r²SCAN gives AgBiOS [P4/nmm] a Bi–O nearest-neighbor distance of 2.33 angstrom and an Ag–S nearest-neighbor distance of 2.69 angstrom.
r²SCAN gives YbCu₂Si₂ [I4/mmm] a nearest-neighbour spacing d(Si–Si) of 2.33 angstrom, a Cu–Si nearest-neighbor distance of 2.37 angstrom and an Yb–Si nearest-neighbor distance of 3.03 angstrom.
r²SCAN predicts that Zn3(BO3)(PO4) [Cm] has a B–O nearest-neighbor distance of 1.38 angstrom, a P–O nearest-neighbor distance of 1.53 angstrom and a Zn–O nearest-neighbor distance of 1.98 angstrom.
r²SCAN gives CuRuF₆ [P1̄] a Ru–F nearest-neighbor distance of 1.87 angstrom and a Cu–F nearest-neighbor distance of 1.92 angstrom.
r²SCAN gives NiZr₆Cl₁₅ [Im3̄m] a Ni–Zr nearest-neighbor distance of 2.48 angstrom and a Zr–Cl nearest-neighbor distance of 2.54 angstrom.
r²SCAN gives Ti4SnO10 [P-1] a Ti–O nearest-neighbor distance of 1.87 angstrom and a Sn–O nearest-neighbor distance of 2.04 angstrom.
r2SCAN+U gives CaLaFeTiO₆ [Pc] a Ti–O nearest-neighbor distance of 1.95 angstrom, a Fe–O nearest-neighbor distance of 2.01 angstrom, a Ca–O nearest-neighbor distance of 2.37 angstrom and a La–O nearest-neighbor distance of 2.40 angstrom.
r²SCAN predicts that Sr₂BN₂Cl [Pnma] has a B–N nearest-neighbor distance of 1.34 angstrom, a Sr–N nearest-neighbor distance of 2.51 angstrom and a Sr–Cl nearest-neighbor distance of 3.00 angstrom.
r²SCAN predicts that Ag₃BO₃ [R32] has a B–O nearest-neighbor distance of 1.37 angstrom and an Ag–O nearest-neighbor distance of 2.18 angstrom.
r²SCAN predicts that moganite (SiO2) [C2/c] has a Si–O nearest-neighbor distance of 1.61 angstrom.
r²SCAN gives RbSmO₂ [R3̄m] a Sm–O nearest-neighbor distance of 2.38 angstrom and a Rb–O nearest-neighbor distance of 2.94 angstrom.
r²SCAN predicts that Ca₃Ti₂O₇ [I4/mmm] has a Ti–O nearest-neighbor distance of 1.92 angstrom and a Ca–O nearest-neighbor distance of 2.24 angstrom.
r2SCAN+U gives MgVF₄ [Cmmm] a Mg–F nearest-neighbor distance of 1.97 angstrom and a V–F nearest-neighbor distance of 2.08 angstrom.
r2SCAN+rVV10 gives Sr4SbAsO [I4mm] a Sr–O nearest-neighbor distance of 2.45 angstrom, a Sr–As nearest-neighbor distance of 3.11 angstrom and a Sr–Sb nearest-neighbor distance of 3.35 angstrom.
r²SCAN predicts that YSi₃N₅ [P2₁2₁2₁] has a Si–N nearest-neighbor distance of 1.67 angstrom and an Y–N nearest-neighbor distance of 2.30 angstrom.
r2SCAN+U gives CaV4O6 [P21/m] a V–O nearest-neighbor distance of 1.92 angstrom and a Ca–O nearest-neighbor distance of 2.30 angstrom.